Computed values

At the DFT (r2SCAN) level, a nearest-neighbor H_i–C_i pair in 4H-SiC (4H polytype, charge 0, Cs symmetry, local vibrational mode: the 4th highest of 7, a bend or wag of H across its bond to C) shows a fraction of the mode's kinetic energy localized on the defect's H atom of 0.89, a fraction of the mode's kinetic energy localized on the defect's C atom of 0.09 and an angle between the c axis and the displacement of the defect H atom of 90 °.
At the r2SCAN+rVV10 level, the reaction [C4H9S]* + Ti(NMe2)4 → NMe2* + [C4H9S]Ti(NMe2)3 (Ti(NMe2)4 = tetrakis(dimethylamido)titanium) at a full inhibitor layer of butanethiol (bound by BuSH → C4H9S* + ½ H2; 5.7 per nm²) on bare Ru(0001) slab (1.57 nm² supercell) (remark: not checked against measurements; a structure isn't fully relaxed; a surface atom is drawn up, over an unknown barrier; an inhibitor lifts off the surface, over an unknown barrier; from a constrained structure, not a true saddle) shows a TS energy relative to separated reactants of 6.36 eV and an activation barrier relative to the adsorbed state of 6.98 eV.
At the HSE06-D3(BJ)//r2SCAN+rVV10 with a CCSD(T) cluster correction level, the etch step (*Si)(*SiH)2SiH + HF(g) → (*Si)(*SiH)2SiF + H2(g) (HF replacing H) on hydrogen-terminated silicon (110) with one Si-H bond per top-layer atom (1.25 nm² surface cell) (remark: r2SCAN+rVV10 missed its lab check on barriers) shows an E_a (from the adsorbed state) of 1.67 eV, a barrier height relative to the separated reactants of 1.58 eV and an energy barrier for the back reaction from the adsorbed product complex of 2.53 eV.
At the r2SCAN ΔSCF on r2SCAN+rVV10 geometries level, a C atom (bonded to 3 H and C) of intact adsorbed EtOH on F/a-Al2O3 at 7.2 F atoms nm⁻² (surface coverage 0.90 nm⁻²) (remark: its lab check passed, but had no case like this; one small patch, and a learned potential made the glass; the surface is metastable, as it has a lower form) shows an E_B(C 1s) (adsorbate-free surface E_vac = 0, calibrated to one experimental line) of 291.58 eV.